Computed values

Within transition-state theory on HSE06-D3(BJ)//r2SCAN+rVV10, the reaction O-H* + Ru(tmm)(CO)3 → O-Ru(CO)3(tmm·H)* (Ru(tmm)(CO)3 = tricarbonyl(trimethylenemethane)ruthenium) at a full inhibitor layer of (dimethylamino)trimethylsilane (bound by SiMe3(NMe2) + H* → SiC3H9* + C2H7N; 2.0 per nm²) on OH- and NH-terminated β-Si3N4(0001) (6.0 OH/nm², 6.0 NH/nm²) (1.50 nm² cell, gas at 10 Pa) (remark: not checked against measurements; no saddle was found; the product can fall back, so it assumes a further step that takes 1 s; the products lie above the transition state; the slab has a lower form; with estimated vibrations) is found to have a base-10 logarithm of the per-site net rate in s⁻¹ at 150 °C, assuming no competing reactions of -36.4, a base-10 logarithm of the per-site net rate in s⁻¹ at 250 °C, assuming no competing reactions of -32.2 and a base-10 logarithm of the per-site net rate in s⁻¹ at 350 °C, assuming no competing reactions of -29.3.
Within r2SCAN+rVV10 + harmonic transition-state theory on rescaled r2SCAN geometries and vibrations, H migration by the interstitial mechanism in V2N (P-31m) (no tunneling, in the fastest direction, within the (001) plane, under 1 bar of H2, as if the solution stayed dilute and no compound formed) (remark: not checked against measurements; reaching this path from the most stable site may cost more) is found to have a base-10 logarithm of the permeability in atoms per meter per second at 100 °C of 10.3, a base-10 logarithm of the permeability in atoms per meter per second at 400 °C of 14.1 and a base-10 logarithm of the permeability in atoms per meter per second at 800 °C of 15.8.
Within ωB97M-V/C-PCM//B3LYP-D4, the wet-etch reaction in which aqueous F⁻ breaks the Ge-H bond of a Ge(SiH3)(OH)2-H cluster modeling SiGe (3 further explicit waters, etchant at 1 mol/L, associative path) (remark: this method missed its lab check; in ωB97M-V/SMD it lies below a neighboring minimum, so is no barrier from that side) is found to have a ΔG(separated reactants → H-transfer TS3) at 25 °C of 123.7 kJ mol⁻¹.
Within r2SCAN+rVV10, a Mo atom (bonded to 2 O and 2 Cl, and to 2 Al of the surface) of intact adsorbed MoO2Cl2 on bare Al(111) (coverage 0.91 per nm²) (remark: partly dissociated, with a bond stretched by over 18%; at best metastable, as a reacted form is lower) is found to have a minimum bond distance r_min(Mo–O) of 1.84 Å, a Mo-O bond length (max) of 1.86 Å, a minimum bond distance r_min(Mo–Cl) of 2.60 Å, a Mo-Cl bond length (max) of 2.69 Å, a shortest Mo–Al bond length to the surface of 2.48 Å and a longest Mo–Al bond length to the surface of 3.15 Å.
rutile-structured TiO2 ((111) film strained 25% of the way to the lattice of MoO2, space group C2/c, the ideal rutile cell's axes a ≤ b) was studied in LDA (remark: the same calculation in r2SCAN+rVV10 missed its lab check; r2SCAN+rVV10 missed a lab check of how strain shifts anatase's soft mode; undoped rutile TiO2 comes out much too soft), where its frequency of the a-polarised soft phonon equals 100 1/cm, its soft-mode wavenumber along b equals 100 1/cm, its soft-mode frequency (E ∥ c) equals 86 1/cm, its soft-mode fraction of the ionic dielectric constant along a equals 0.21, its Δε_soft/ε_ion along b equals 0.21 and its proportion of the ionic dielectric response along c arising from the soft phonon equals 0.42.
The reaction SiH2Cl* → SiH* + HCl(g) (elimination from an adsorbed fragment; the group's Cl leaves with one of its own H atoms) at the two atoms of one dimer (Si-SiH2Cl and Si-H) on otherwise H-saturated Si(001)(2×1) (2.36 nm² cell) was studied in r2SCAN+rVV10, where its d(Cl–H) at the TS (bond formed) equals 1.49 Å, its d(Si–Cl) at the TS (bond cleaved) equals 2.76 Å, its d(Si–H) at the TS (bond cleaved) equals 1.72 Å and its lower bound on the magnitude of the imaginary frequency at the transition state equals 374 1/cm.
Zr2InN (P63/mmc) (r2SCAN structure) was studied in r2SCAN with spin–orbit coupling, where its a-axis ρ₀λ figure of merit in the constant-mean-free-path approximation equals 19.3 ×10⁻¹⁶ Ω m², its (ρ₀λ)_c, constant mean free path equals 16.8 ×10⁻¹⁶ Ω m² and its resistivity-mean free path product ρλ in the constant-λ approximation (from the orientationally averaged conductivity) equals 18.4 ×10⁻¹⁶ Ω m².
H2 adsorbed on methylated amorphous SiO2 (a model of SiOCH), with 2.8 Si-CH3 and 1.4 OH per nm², carrying the product of Ru(chd)(CO)3 → Ru(chd)(CO)2* + CO (1.45 nm² cell) was studied in transition-state theory on HSE06-D3(BJ)//r2SCAN+rVV10 (remark: not checked against measurements; one patch of a glass that a learned potential made; the slab may have a lower form), where its Arrhenius activation energy for molecular desorption (250 °C) equals 0.01 eV, its base-10 logarithm of the rate constant for desorption of the intact molecule in s⁻¹ at 150 °C equals 12.0, its base-10 logarithm of the rate constant for desorption of the intact molecule in s⁻¹ at 250 °C equals 12.1, its base-10 logarithm of the rate constant for desorption of the intact molecule in s⁻¹ at 350 °C equals 12.1 and its base-10 logarithm of the rate constant for desorption of the intact molecule in s⁻¹ at 450 °C equals 12.1.
oxygen vacancy with 2 incorporated hydrogen atoms near the interface of amorphous Al2O3 on amorphous InGaZn4O7 (0.7 Å into the amorphous Al2O3 from interface 1) was studied in HSE06 (remark: one site in one model; one charge is only metastable; includes a wider rearrangement of the stack; this method missed its lab check), where its Fermi level above the amorphous InGaZn4O7 VBM at which charge states +2 and +1 have equal formation energy equals 6.37 eV and its Fermi level above the amorphous InGaZn4O7 VBM at which charge states +2 and 0 have equal formation energy equals 3.33 eV.
A surface Ru atom (bonded to 6 Al and 4 Ru, and to Cl of the adsorbate; 0.1 Å above the adsorbate-free surface's top heavy atom; one of 2 alike) beside reacted AlMeCl2 (split into CH3AlCl (on Ru) and Cl (on Al and Ru)) on bare RuAl(110) (coverage 1.00 per nm²) was studied in r2SCAN on r2SCAN+rVV10 geometries (remark: other products may be lower), where its Bader atomic charge q(Ru) in the electronic ground state equals -1.54 e and its net Bader charge of the core-ionized ruthenium atom, core-hole charge included equals -1.40 e.
Within RPBE, interstitial O at the coincidence interface of tetragonal MoSi2(110) with N-terminated wurtzite AlN(000-1) (one solute atom per 0.71 nm², matched at 4:9 surface cells, rotated by 0.1°, AlN strained by -2.8% and -3.1%) (remark: not checked against measurements; an idealized interface, with no sites tried inside the AlN) is found to have an interstitial segregation energy from bulk MoSi2 at the lowest-energy segregation site (negative if exothermic) of -4.22 eV.
a bilayer van der Waals heterostructure of PtSe2 on SnS2 in the antiparallel AbC BaC configuration (sites lettered from the bottom, anions in capitals, strained to a common lattice) was studied in rev-vdW-DF2 (remark: not checked against measurements; sensitive to the choice of valence shells), where its stacking energy with respect to AbC AcB equals 12.12 meV per unit cell and its interlayer distance between facing atomic planes equals 2.940 Å.